Task: estimate the PET-OMat-S (machine-learned potential) result for Ti6Nb2CN [Fm-3m].
Answer: vt (polycrystal) 3.211 km/s and ΘD (elastic) 435.9 K

Task: estimate the HSE06 result for Sr4ZnCd [Cmmm].
Answer: vt (polycrystal) 1.733 km/s and ΘD (elastic) 167.2 K

Q: What does PBEsol give for YCo2P2 [I4/mmm]?
A: The vt (polycrystal) is 4.106 km/s and the ΘD (elastic) is 570.2 K.

Task: estimate the r²SCAN result for V5WN6 [P-62m].
Answer: vt (polycrystal) 5.911 km/s and ΘD (elastic) 939.0 K

Task: estimate the HSE06 result for Cd2Mg3ZnSe6 [P1].
Answer: vt (polycrystal) 2.059 km/s and ΘD (elastic) 230.5 K

Q: What does r²SCAN give for GdSiO [C2/m]?
A: The vt (polycrystal) is 3.276 km/s and the ΘD (elastic) is 414.4 K.

Q: What does PET-OMAD-S (machine-learned potential) give for YSc3Pt4Sb4 [P-43m]?
A: The vt (polycrystal) is 2.401 km/s and the ΘD (elastic) is 286.8 K.

Q: What does PBEsol give for Ba3SrAsSe2I [Pm]?
A: The vt (polycrystal) is 2.010 km/s and the ΘD (elastic) is 201.8 K.

Task: estimate the PET-OMAD-S (machine-learned potential) result for Al3As2N [Cmc21].
Answer: vt (polycrystal) 3.527 km/s and ΘD (elastic) 450.5 K

Q: What does PBEsol give for Cs2PbZn2Se4 [C2/m]?
A: The vt (polycrystal) is 1.676 km/s and the ΘD (elastic) is 179.0 K.

Q: What does SevenNet-l3i5 (machine-learned potential) give for Ta2NbCN2 [Cm]?
A: The vt (polycrystal) is 3.870 km/s and the ΘD (elastic) is 572.3 K.

Task: estimate the PBEsol result for Co5Al4Ge [P4/mmm].
Answer: vt (polycrystal) 3.741 km/s and ΘD (elastic) 552.3 K

Task: estimate the PET-OMAD-S (machine-learned potential) result for LaY3 [Pm-3m].
Answer: vt (polycrystal) 1.663 km/s and ΘD (elastic) 174.5 K

Q: What does PBEsol give for Ba2ZnO2BrCl [Cm]?
A: The vt (polycrystal) is 1.891 km/s and the ΘD (elastic) is 220.3 K.

Task: estimate the PBEsol result for TiWCoCu [Pmmm].
Answer: vt (polycrystal) 2.642 km/s and ΘD (elastic) 376.1 K

Task: estimate the MACE-MPA-0 (machine-learned potential) result for YbLu3Co8 [P-4m2].
Answer: vt (polycrystal) 1.831 km/s and ΘD (elastic) 249.8 K